First-principles data

| Formula | Theory | Remark | Result |
|---|---|---|---|
| glassy Ga₀.₀₅Ge₀.₂₅Se₀.₇ | r2SCAN+rVV10 | a learned potential made the glass | c_v (harmonic, 500 K) 0.317 kJ/(kg K); c_v (harmonic, 600 K) 0.319 kJ/(kg K) |
| glassy Si₀.₆Na₀.₃₃B₀.₀₇O₁.₄₇ | r2SCAN+rVV10 | a learned potential made the glass | c_v (harmonic, 500 K) 1.02 kJ/(kg K); c_v (harmonic, 600 K) 1.08 kJ/(kg K) |
| non-crystalline Ga–Fe (75 at.% Ga and 25 at.% Fe) | DFT-r2SCAN | a learned potential made the glass | c_v (harmonic, 500 K) 0.369 kJ/(kg K); c_v (harmonic, 600 K) 0.372 kJ/(kg K) |
| glassy Al₀.₃₈Zr₀.₂₄Ta₀.₂₁Nb₀.₁₇O₂ | r2SCAN+rVV10 | a learned potential made the glass | c_v (harmonic, 100 K) 0.163 kJ/(kg K); c_v (harmonic, 150 K) 0.261 kJ/(kg K); c_v (harmonic, 200 K) 0.341 kJ/(kg K); c_v (harmonic, 250 K) 0.403 kJ/(kg K); c_v (harmonic, 300 K) 0.450 kJ/(kg K); c_v (harmonic, 400 K) 0.513 kJ/(kg K) |
| glassy Ag₀.₀₅Sb₀.₃₂Se₀.₆₃ | r2SCAN+rVV10 | a learned potential made the glass | c_v (harmonic, 500 K) 0.262 kJ/(kg K); c_v (harmonic, 600 K) 0.263 kJ/(kg K) |
| amorphous Si29In20Te51 | r2SCAN+rVV10 | a learned potential made the glass | c_v (harmonic, 500 K) 0.252 kJ/(kg K); c_v (harmonic, 600 K) 0.254 kJ/(kg K) |
| glassy Si₀.₃₆Al₀.₃₂Ti₀.₂₅P₀.₀₇O₁.₈₇₅ | r2SCAN+rVV10 | a learned potential made the glass | c_v (harmonic, 100 K) 0.255 kJ/(kg K); c_v (harmonic, 150 K) 0.408 kJ/(kg K); c_v (harmonic, 200 K) 0.536 kJ/(kg K); c_v (harmonic, 250 K) 0.640 kJ/(kg K); c_v (harmonic, 300 K) 0.725 kJ/(kg K); c_v (harmonic, 400 K) 0.849 kJ/(kg K) |
| amorphous C at 2.484 g/cm³ | r2SCAN+rVV10 | a learned potential made the glass | c_v (harmonic, 500 K) 1.25 kJ/(kg K); c_v (harmonic, 600 K) 1.42 kJ/(kg K) |